1. Mg₂Cd₂P₂BrCl (space group C2), ε_[010] = +1%, uniaxial: PBE longest center-to-vertex distance in the Cl coordination polyhedron 2.440 Å
2. MgZnCl₄ (space group C2/m), biaxially strained by +0.8% in the (100) plane: PBE+D3(BJ) longest center-to-vertex distance in the Cl coordination polyhedron 2.511 Å, strain along the (100) plane normal -0.519 %
3. HfZrCl8 (space group P2), +1% biaxial strain in the (100) plane: PBE+D3(BJ) longest center-to-vertex distance in the Cl coordination polyhedron 2.678 Å, strain along the (100) plane normal -0.493 %
4. MnCl2 (space group C2/m), -3.6% biaxial strain in the (001) plane: rVV10 longest center-to-vertex distance in the Cl coordination polyhedron 2.526 Å, strain along the (001) plane normal 2.887 %
5. CrAlO₂Cl₂ (space group Pmm2), ε_[010] = +3%, uniaxial: rev-vdW-DF2 longest center-to-vertex distance in the Cl coordination polyhedron 2.315 Å, average transverse strain -0.696 %
6. Li₃AgCl₃Br (space group I4mm), under uniaxial strain of +2% in the [110] direction, other dimensions fixed: PBE (remark: doubtful) longest center-to-vertex distance in the Cl coordination polyhedron 2.912 Å
7. Re2O4Cl5 (space group P1), +0.75% biaxial strain in the (001) plane: r2SCAN+rVV10 longest center-to-vertex distance in the Cl coordination polyhedron 2.303 Å, strain along the (001) plane normal -0.525 %
8. HfCl₄ (space group P2/c), ε_[001] = -0.5%, uniaxial: PBE+D3(BJ) longest center-to-vertex distance in the Cl coordination polyhedron 2.648 Å, average transverse strain 0.136 %
9. La2NCl3 (space group Ibam), +0.5% biaxial strain in the (001) plane: PBEsol longest center-to-vertex distance in the Cl coordination polyhedron 3.761 Å, strain along the (001) plane normal -0.247 %
10. InVP₂Cl₂ (space group Pm), biaxially strained by -0.5% in the (100) plane: rev-vdW-DF2 longest center-to-vertex distance in the Cl coordination polyhedron 2.507 Å, strain along the (100) plane normal 0.625 %
11. GeSiAs₂Cl₂ (space group C2), biaxially strained by +1.5% in the (001) plane: PBE+D3(BJ) longest center-to-vertex distance in the Cl coordination polyhedron 2.093 Å, strain along the (001) plane normal -1.572 %
12. ZrPtAs₂Cl₂ (space group P2/m), under 3 GPa: r2SCAN+D3(BJ) longest center-to-vertex distance in the Cl coordination polyhedron 2.539 Å, relative volume change -5.251 %
13. Tl₂ClI (space group Amm2), ε_[100] = -3%, uniaxial: PBEsol longest center-to-vertex distance in the Cl coordination polyhedron 2.919 Å, average transverse strain 1.190 %
14. As₄P₃Cl₃ (space group Pc), biaxially strained by +2.25% in the (001) plane: PBE+D3(BJ) longest center-to-vertex distance in the Cl coordination polyhedron 2.322 Å
15. Rb₂Au₂I₅Cl (space group Cm), biaxially strained by -1% in the (100) plane: r²SCAN longest center-to-vertex distance in the Cl coordination polyhedron 2.337 Å, strain along the (100) plane normal 0.489 %
16. VNbAs2Cl2 (space group P2/m), +3% biaxial strain in the (010) plane: PBEsol longest center-to-vertex distance in the Cl coordination polyhedron 2.507 Å, strain along the (010) plane normal -1.757 %